Within r2SCAN meta-GGA, wurtzite ZnO with Li on 4.17% of the cation sites and Ga on 4.17% of the cation sites (stress-free, one quasi-random Zn44Li2Ga2O48 cell, single domain) (remark: the same calculation in r2SCAN+rVV10 missed its lab check) is found to have a d$_{33}$ of 11.6 pm/V, a d$_{31}$ of -5.7 pm/V, a d$_{15}$ of -12.6 pm/V and a d$_{33}$,f of a substrate-clamped film along the c axis of 5.92 pm/V. Within r2SCAN meta-GGA, Hf-doped wurtzite ZnO with Hf on 2.08% of cation sites and charge-compensating vacancies on 2.08% of cation sites (fully relaxed, single Zn$_{46}$HfO$_{48}$ SQS, single domain) (remark: the same calculation in r2SCAN+rVV10 missed its lab check) is found to have a d$_{33}$ of 14.9 pm/V, a d$_{31}$ of -6.5 pm/V, a d$_{15}$ of -12.4 pm/V and a d$_{33}$,f of a substrate-clamped film along the c axis of 7.83 pm/V. wurtzite Al$_{0.67}$Sc$_{0.33}$N with 8.33% Si on the cation sublattice and 8.33% C on the anion sublattice (fully relaxed, single Al$_{28}$Sc$_{16}$Si$_{4}$C$_{4}$N$_{44}$ SQS, single domain) was studied in DFT (PBEsol) (remark: the same calculation in r2SCAN+rVV10 missed its lab check), where its d$_{33}$ equals 30.2 pm/V, its d$_{31}$ equals -10.5 pm/V, its d$_{15}$ equals -2.2 pm/V and its d$_{33}$,f of a substrate-clamped film along the c axis equals 15.78 pm/V. ZrO$_{2}$ (polar orthorhombic Pca2₁) doped with Fe on 12.5% of the cation sublattice and charge-balanced by vacancies on 3.12% of O sites (stress-free, one Zr$_{28}$Fe$_{4}$O$_{62}$ SQS, monodomain, 1 = long axis, 3 = polarization direction with fluorite as the nonpolar reference) was studied in DFT (PBEsol) (remark: not checked against measurements), where its d$_{33}$ equals -2.4 pm/V, its d$_{31}$ equals -1.9 pm/V, its d$_{32}$ equals -4.9 pm/V, its d$_{15}$ equals -2.0 pm/V, its d$_{24}$ equals 11.2 pm/V and its d$_{33}$,f of a substrate-clamped film along the c axis equals -4.60 pm/V.